Calculated properties

Calculations on an unsupported 0.84-nm-thick nanosheet with (101̄0) faces, made of MoP (molybdenum phosphide) in P6̄m2, #187 (thickness: 6 atomic layers, non-equivalent faces, top termination: P, top-side adsorbate: O (ordered, 9.7 atoms/nm²), T = 300 K, J ∥ [12̄10]) with PBEsol on rescaled r2SCAN geometries (remark: not checked against measurements) yield a ballistic conductance normalised to width of 5.84 G₀/nm, a G_ballistic/A of 0.542 ×10¹⁵ S/m², a ballistic conductance per area normalized to the bulk value of 0.864, a σ/σ_bulk (same constant τ) of 0.589 and a ballistic conductance ratio G/G_clean (same crystallographic direction) of 0.735.
With RPBE on rescaled r2SCAN geometries, we obtain for an unsupported 0.78-nm-thick nanosheet with (101) faces, made of Ta₂Si (tantalum silicide) in I4/mcm, #140 (12 atomic layers thick, terminated on each side by Ta 0.34 Å above the next Si plane before relaxation, current in the [11̄1̄] direction at 300 K) (remark: not checked against measurements) a ballistic conductance normalised to width of 4.25 G₀/nm, a G_ballistic/A of 0.417 ×10¹⁵ S/m², a ballistic conductance per area normalized to the bulk value of 0.941 and a σ/σ_bulk (same constant τ) of 0.489.
Calculations on an unsupported 2.94-nm-thick nanosheet with (0001) faces, made of Ta₂N (tantalum nitride) in P3̄m1, #164 (18 atomic layers thick, terminated on each side by Ta 1.26 Å above the next N plane before relaxation, current in the [11̄00] direction at 300 K) with RPBE on rescaled r2SCAN geometries (remark: not checked against measurements) yield a ballistic Landauer conductance per unit width at μ − EF = -0.2 eV of 21.5 G₀/nm, a ballistic Landauer conductance per unit width at μ − EF = -0.1 eV of 19.3 G₀/nm, a ballistic Landauer conductance per unit width at μ − EF = +0.1 eV of 21.0 G₀/nm and a ballistic Landauer conductance per unit width at μ − EF = +0.2 eV of 21.9 G₀/nm.
Calculations on a free-standing 0.65 nm thick (0001) film of Os in P63/mmc (3 atomic layers, with 7.7 O atoms/nm² adsorbed in an ordered layer on the top face, 300 K, current along [1-100]) with RPBE on rescaled r2SCAN geometries (remark: not checked against measurements) yield a ballistic conductance normalised to width of 9.02 G₀/nm, a G_ballistic/A of 1.07 ×10¹⁵ S/m², a ballistic conductance per area normalized to the bulk value of 0.957, a σ/σ_bulk (same constant τ) of 0.654 and a ballistic conductance ratio G/G_clean (same crystallographic direction) of 0.742.
Calculations on an unsupported 1.37-nm-thick nanosheet with (112) faces, made of intermetallic Al₃Ti in I4/mmm, #139 (D0_22, 6 atomic layers thick, T = 300 K, transport along [111̄]) with r2SCAN meta-GGA (remark: not checked against measurements; magnetic here, unlike the bulk, perhaps spuriously; functionals differ widely on its moments) yield a ballistic conductance normalised to width of 5.59 G₀/nm, a G_ballistic/A of 0.316 ×10¹⁵ S/m², a ballistic conductance per area normalized to the bulk value of 0.612, a σ/σ_bulk (same constant τ) of 0.359 and a majority-spin fraction of the ballistic conductance of 49 %.
Calculations on an unsupported 0.84-nm-thick nanosheet with (001) faces, made of NiSi (nickel silicide) in Pnma, #62 (12 atomic layers thick, terminated on each side by Si 0.59 Å above the next Ni plane before relaxation, current in the [100] direction at 300 K) with r2SCAN meta-GGA (remark: not checked against measurements; magnetic here, unlike the bulk, perhaps spuriously; another spin state competes) yield a ballistic Landauer conductance per unit width at μ − EF = +0.1 eV of 5.04 G₀/nm.